MnFe3Co2Pd2 (Amm2), pressurized to 15 GPa | DFT-PBEsol (remark: doubtful) | volume: 11.1 Å³/atom
Bi2Ge3O9 (P6_3/m), under biaxial strain of -3.6% in the (11-20) plane | rev-vdW-DF2 | m_h* (harmonic average over directions): 1.248 m₀ | strain-induced change in total energy: 16.52 meV atom⁻¹ | mean in-plane normal stress in the tension-positive convention: -4.944 GPa
TiIn2AlO6 (R3), +1% biaxial strain in the (0001) plane | DFT-PBEsol | D(E) averaged from about 0.2 eV below to about 0.2 eV above E_F: 0.365 states/eV per atom | spin polarisation near the Fermi level: 73.51 % | max. atomic spin moment m_s: 0.498 μ_B | strain-induced change in total energy: 2.161 meV atom⁻¹ | mean in-plane normal stress in the tension-positive convention: 3.504 GPa
V6CrGe (Pm-3), [001] axis strained uniaxially by -1.2% | DFT-r2SCAN | ρ_calc: 6.887 g/cc | average distance from each atom to its closest neighbor: 2.359 angstrom | smallest first-neighbour distance of vanadium: 2.250 angstrom | longest V–neighbour distance in the first coordination sphere: 2.886 angstrom | strain averaged over the two transverse directions: 0.340 %
Ti2Cu3 (I4/mmm), under biaxial strain of -1% in the (001) plane | HISS (remark: doubtful: the cells may be in different spin or electronic states, so their differences needn't come from the stated change) | D(E) averaged from about 0.2 eV below to about 0.2 eV above E_F: 0.359 states/eV per atom | spin polarisation near the Fermi level: -12.45 % | max. atomic spin moment m_s: 0.706 μ_B
Pb4CdSe2Te3 (I4mm) | DFT-HSE06 | volume: 31.4 Å³/atom
Co2Pt4AuPd (P4mm) | DFT-PBEsol | D(E) averaged from about 0.2 eV below to about 0.2 eV above E_F: 1.110 states/eV per atom | spin polarisation near the Fermi level: -34.12 % | max. atomic spin moment m_s: 1.970 μ_B
AlB6As7 (R3) | PBEsol+D3 | volume: 14.9 Å³/atom
Pb2CdSSe2 (I4mm), under biaxial strain of +1.6% in the (001) plane | rev-vdW-DF2 | D(E) averaged from about 0.2 eV below to about 0.2 eV above E_F: 0.075 states/eV per atom
MgTi4Ag2Zn (R-3m) | DFT-HSE06 (remark: doubtful) | incompressibility: 96 GPa
SmInTeSe (R3m) | DFT-PBEsol | a-axis lattice constant: 4.315 angstrom | c: 22.30 angstrom | ρ_calc: 6.533 g/cc | average distance from each atom to its closest neighbor: 3.047 angstrom
Ga3InAs4 (P3m1) | DFT (LDA) | volume: 23.5 Å³/atom